Calculated properties

| formula | space group | case | method | density of states within about 0.4 eV of the Fermi level [states/eV per atom] |
|---|---|---|---|---|
| triclinic Ti2V8GeSi5 | P1 | neutral interstitial H atom, 32-atom cell | hybrid DFT (HSE06) | 0.512 |